[MACE-MPA-0+D3(BJ) (machine-learned potential)] fergusonite yttrium niobate (C2/c), lanthanum-for-niobium substitution (LaNb), 1 in every 4 substituted: ΔE_sub = 2.55 eV
[PBEsol] Al2As3Ga4PSb2 (P1): formation enthalpy = -0.25 eV per atom
[PBEsol] (0001) Co3Pd surface (P63/mmc), film 8.2 angstroms in thickness: workfunction = 5.12 eV
[HISS+SOC] As3Ge2Li (Imm2): atomic volume = 22.5 Å³/atom